Computed values

Q: What does r2SCAN + T-matrix and Boltzmann transport give for a Sn-on-As substitution in cubic boron arsenide (F-43m, #216) (defects of charge -1, ignoring scattering from mobile carriers) (remark: this method missed its lab check on dopants that give free carriers)?
A: The threshold defect concentration (lowering the lattice thermal conductivity at 300 K by 10%) is 7.2e+17 cm⁻³ and the threshold defect concentration (lowering the lattice thermal conductivity at 300 K by 50%) is 7.9e+18 cm⁻³.

Q: What does PBEsol (partly with r2SCAN force constants) + T-matrix and Boltzmann transport give for a Ni-on-Ge substitution in zincblende GeSi (ordered model, charge q = 0) (remark: the same calculation in r2SCAN missed its lab check; rough, as its electronic state depends on the k-points; the real, disordered material conducts heat much less well; the force constants are rough)?
A: The threshold defect concentration (lowering the lattice thermal conductivity at 300 K by 10%) is 5.5e+17 cm⁻³ and the threshold defect concentration (lowering the lattice thermal conductivity at 300 K by 50%) is 1.6e+19 cm⁻³.

Task: estimate the r2SCAN + T-matrix and Boltzmann transport result for a Cd-on-Si substitution in 3C-silicon carbide (F-43m, #216) (charge state +1, 3 unpaired electrons, free-carrier scattering neglected) (remark: this method missed its lab check on dopants that give free carriers; the defect's scattering is probably a little low; leaves out scattering by the defect's spin or reorientation; may not be converged in the phonon mesh).
Answer: threshold defect concentration (lowering the lattice thermal conductivity at 300 K by 10%) 2.1e+18 cm⁻³ and threshold defect concentration (lowering the lattice thermal conductivity at 300 K by 50%) 5.2e+19 cm⁻³

Task: estimate the HSE06 (partly with r2SCAN force constants) + T-matrix and Boltzmann transport result for a Si interstitial defect in carbon (C) (Fd-3m, #227) (neutral defect with 2 unpaired electrons) (remark: the same calculation in r2SCAN missed its lab check; leaves out scattering by the defect's spin or reorientation; from a small supercell, whose images affect the defect strongly).
Answer: threshold defect concentration (lowering the lattice thermal conductivity at 300 K by 10%) 1.1e+18 cm⁻³ and threshold defect concentration (lowering the lattice thermal conductivity at 300 K by 50%) 1.6e+19 cm⁻³